Q: What does r2SCAN+D3(BJ) give for hexagonal Cu3Sc3SiGe2 in P-62m?
A: The density of states N(E) averaged over approximately E_F ± 0.2 eV is 0.155 states/eV per atom.

Task: estimate the DFT (PBEsol) result for tetragonal CaNa2SiSe4 in I-42m.
Answer: E_f -1.11 eV/atom

Task: estimate the DFT (PBEsol) result for orthorhombic Al2Ta in Cmcm.
Answer: electron-phonon coupling constant λ 0.267 and electron mean free path λ (300 K) 12.08 nm

Task: estimate the DFT (LDA) result for tetragonal CoTi2 in I4/mcm (constrained to the Zr2Co lattice).
Answer: density of states N(E) averaged over approximately E_F ± 0.2 eV 1.430 states/eV per atom